Simulation summary

Compound, System, Functional, N-Cl distance (min.) [angstrom], Cl–N–Cl valence angle [deg]
gaseous NCl2⁻, "triplet, in loosely held pieces, anion of: nitrogen dichloride", ωB97X-D3(BJ), 1.594, 0